Calculated properties

Within HSE06, an O vacancy with added 2 H near the interface of monoclinic HfO2(001) on amorphous SiO2 (6.2 Å into the amorphous SiO2 from interface 1) (remark: one site in one model; the passivant doesn't stay bonded at the defect; includes a wider rearrangement of the stack; an unsure charge correction; this method missed its lab check) is found to have an ε(+4/0) − E_VBM (monoclinic HfO2) of 3.10 eV.